DFT-r2SCAN gives Hf4IrAs(101) surface [P4/mcc] (4.2 Å thick layer) a work function of 3.81 eV. r²SCAN+SOC predicts that Y5CuTe4(110) surface [I4/m] (6.7 Å thick layer) has a work function of 3.44 eV. DFT-PBEsol predicts that the (0001) surface of ZrCu3 [P63/mmc] (8.4 Å film) has a work function of 4.33 eV. DFT (LDA) predicts that RhZn2Ga(0001) surface [P63/mmc] (11.9 Å thick layer) has a work function of 4.50 eV.